Computed values

Task: estimate the r2SCAN on r2SCAN+rVV10 geometries result for a surface Al atom (bonded to 9 Al, and to O of the adsorbate; 0.1 Å above the adsorbate-free surface's top heavy atom; one of 3 alike) beside reacted N2O (split into N2 (with no bond to the surface) and O (on Al)) on bare Al(111) surface (adsorbed at an areal density of 0.91/nm²) (remark: other products may be lower).
Answer: ground-state Bader charge of Al 0.70 e and net Bader charge of the core-ionized aluminum atom, core-hole charge included -0.49 e

Task: estimate the r2SCAN result for Alᵢ migration in Pd₂Si [P6̄2m].
Answer: net atomic charge of Al from Bader analysis, lowest-energy state 1.86 e, local magnetic moment on Al in the most stable configuration 0 Bohr magnetons, ground-state relaxation volume 16.3 Å³, shortest Al–Pd interatomic distance in the most stable configuration 2.42 Å and shortest Al–Si interatomic distance in the most stable configuration 2.74 Å

Q: What does r2SCAN on r2SCAN+rVV10 geometries give for a surface Al atom (bonded to 3 O, and to Cl of the adsorbate; 0.3 Å above the adsorbate-free surface's top heavy atom; one of 3 alike) beside intact adsorbed NbCl5 on pristine α-Al₂O₃(0001) (adsorbed at an areal density of 0.73/nm²) (remark: at best metastable, as a reacted form is lower)?
A: The ground-state Bader charge of Al is 2.46 e, the net Bader charge of the core-ionized aluminum atom, core-hole charge included is 2.89 e and the difference between the highest and lowest initial-state Al 2p3/2 shifts of like atoms is 0.29 eV.

Q: What does r2SCAN on r2SCAN+rVV10 geometries give for an Al atom (in C5H13AlO; bonded to 2 C and O, and to O of the surface) of reacted AlMe2(OiPr) (turned into C5H14AlO2 (with OH from the slab, on Si)) on Si₀.₅Ge₀.₅(100) with OH and H coadsorbed at the Si and Ge sites, respectively, of every dimer, on alternate sides of the row (adsorbed at an areal density of 0.82/nm²) (remark: one random arrangement of the alloy; other products may be lower)?
A: The ground-state Bader charge of Al is 2.37 e, the net Bader charge of the core-ionized aluminum atom, core-hole charge included is 2.56 e and the Bader electrons gained by the adsorbate upon core-hole creation (overestimates the charge transfer) is 0.23.

Q: What does r2SCAN on r2SCAN+rVV10 geometries give for an Al atom (in C4H10AlO; bonded to O and C, and to 3 O of the surface) of the adsorbed product of the step O-H* + AlMe2(OiPr) → O-AlMe(OiPr)* + CH4 on hydroxylated β-Ga₂O₃(010) (5.8 terminal OH/nm², 5.8 bridging OH/nm²) (adsorbed at an areal density of 0.73/nm²) (remark: the product may have lower forms)?
A: The ground-state Bader charge of Al is 2.45 e, the net Bader charge of the core-ionized aluminum atom, core-hole charge included is 2.76 e and the Bader electrons gained by the adsorbate upon core-hole creation (overestimates the charge transfer) is 0.33.